{"formula": "Ti4K2O9", "sg": "C2/m", "xc": "r2SCAN meta-GGA", "shear modulus [GPa]": 37.9, "Young's modulus [GPa]": 97.9, "Poisson ratio": 0.29, "density [g/cm³]": 3.44, "hydrostatic bulk modulus [GPa]": 68.8, "universal anisotropy index": 2.4}
{"formula": "Ir3NiY2Si4", "sg": "P-4m2", "xc": "r2SCAN meta-GGA", "shear modulus [GPa]": 58.4, "Young's modulus [GPa]": 158, "Poisson ratio": 0.35, "density [g/cm³]": 9.44, "hydrostatic bulk modulus [GPa]": 176, "universal anisotropy index": 0.36}
{"formula": "Pt3NiY2Ge4", "sg": "P-4m2", "xc": "r2SCAN meta-GGA", "shear modulus [GPa]": 27.5, "Young's modulus [GPa]": 77.3, "Poisson ratio": 0.41, "density [g/cm³]": 10.3, "hydrostatic bulk modulus [GPa]": 138, "universal anisotropy index": 1.9}
{"formula": "PdZn3", "sg": "I4/mmm", "xc": "r2SCAN meta-GGA", "shear modulus [GPa]": 45.0, "Young's modulus [GPa]": 121, "Poisson ratio": 0.35, "density [g/cm³]": 9.05, "hydrostatic bulk modulus [GPa]": 132, "universal anisotropy index": 4.4}
{"formula": "ZnGaON", "sg": "Pmc21", "xc": "r2SCAN meta-GGA", "shear modulus [GPa]": 66.3, "Young's modulus [GPa]": 175, "Poisson ratio": 0.32, "density [g/cm³]": 5.86, "hydrostatic bulk modulus [GPa]": 160, "universal anisotropy index": 0.28}
{"formula": "Ti2HfP", "sg": "Cmcm", "xc": "r2SCAN meta-GGA", "shear modulus [GPa]": 86.6, "Young's modulus [GPa]": 218, "Poisson ratio": 0.26, "density [g/cm³]": 7.66, "hydrostatic bulk modulus [GPa]": 152, "universal anisotropy index": 0.25}
{"formula": "LiSi", "sg": "I4_1/a", "xc": "r2SCAN meta-GGA", "shear modulus [GPa]": 40.6, "Young's modulus [GPa]": 98.0, "Poisson ratio": 0.21, "density [g/cm³]": 1.87, "hydrostatic bulk modulus [GPa]": 55.7, "universal anisotropy index": 0.41, "observed": "density 1.852 g/cm³"}
{"formula": "K3Nb3O6(BO3)2", "sg": "P31m", "xc": "r2SCAN meta-GGA", "shear modulus [GPa]": 49.1, "Young's modulus [GPa]": 130, "Poisson ratio": 0.33, "density [g/cm³]": 3.82, "hydrostatic bulk modulus [GPa]": 115, "universal anisotropy index": 2.8}